Simulation summary

crystal, space group, system, theory, remark, result
WCl6, R-3, +4.5% shear strain between [1-100] and [11-20], mTASK, doubtful, hole conductivity effective mass (directional harmonic mean) 3.970 m_e
MgZnS2, Pmc21, -, PBEsol, -, hole conductivity effective mass (directional harmonic mean) 0.553 m_e
Al2Ti2O7, Fd-3m, -, r2SCAN, -, hole conductivity effective mass (directional harmonic mean) 0.998 m_e
Mg4Zn4S7Se, P3m1, -, TASK, -, hole conductivity effective mass (directional harmonic mean) 0.783 m_e
Sc2AlBN4, Pm, on the lattice of Ga2AlBN4, PBEsol, -, hole conductivity effective mass (directional harmonic mean) 0.932 m_e
LuBiC3N6, R3, -, r2SCAN, doubtful, hole conductivity effective mass (directional harmonic mean) 1.947 m_e
tetragonal SrSnO3, -, -1.5% biaxial strain parallel to (001), N12, doubtful, hole conductivity effective mass (directional harmonic mean) 1.696 m_e
XeF3, P21/c, -, HISS+SOC, doubtful, hole conductivity effective mass (directional harmonic mean) 7.610 m_e
CdHg3Mg4S2Se6, Cm, -1% [010] uniaxial strain, PBEsol+D3(BJ), -, hole conductivity effective mass (directional harmonic mean) 0.233 m_e
Bi2Sb2STe5, R3m, -, rSCAN, -, hole conductivity effective mass (directional harmonic mean) 0.778 m_e
C14H8S2, P21/c, -, MGGAC, -, hole conductivity effective mass (directional harmonic mean) 3.146 m_e
GeTiO3, P4mm, at 12 GPa, PBEsol, -, hole conductivity effective mass (directional harmonic mean) 0.511 m_e
Al3SbO7, R3m, -, r2SCAN, -, hole conductivity effective mass (directional harmonic mean) 2.449 m_e; G_VRH 74.03 GPa; Young's modulus (Voigt–Reuss–Hill average) 189.4 GPa; c11 264.1 GPa; c12 125.4 GPa
SrPtF6, Fm-3m, -, r2SCAN, doubtful, hole conductivity effective mass (directional harmonic mean) 6.138 m_e
Ba3As2S8, P-3m1, -1.5% biaxial strain parallel to (0001), LDA, -, hole conductivity effective mass (directional harmonic mean) 0.663 m_e
Mg2Pb2S2TeSe, Pm, -, PBEsol, doubtful, hole conductivity effective mass (directional harmonic mean) 0.305 m_e
C28H12F4N4O2S2, P-1, at 3 GPa, HSEsol, doubtful, hole conductivity effective mass (directional harmonic mean) 1.183 m_e
CsIH6, R-3m, -, MS1, -, hole conductivity effective mass (directional harmonic mean) 0.538 m_e
SrTa2V2O11, Cm, -, PBEsol, -, hole conductivity effective mass (directional harmonic mean) 2.738 m_e
AlGa4PAs4, R3m, -, r2SCAN, -, hole conductivity effective mass (directional harmonic mean) 0.169 m_e
C7H8O2Te, P-1, at 4 GPa, rev-vdW-DF2, -, hole conductivity effective mass (directional harmonic mean) 1.426 m_e
C6H14N2O10, P-1, -, optB86b-vdW, doubtful, hole conductivity effective mass (directional harmonic mean) 2.929 m_e
P2O3, P21/m, -, r2SCAN+D3(BJ), doubtful, hole conductivity effective mass (directional harmonic mean) 2.894 m_e
Na2InGaTe4, I-42m, -, PBEsol, -, hole conductivity effective mass (directional harmonic mean) 0.891 m_e; c11 30.22 GPa; c12 27.84 GPa; c13 18.88 GPa; c33 42.39 GPa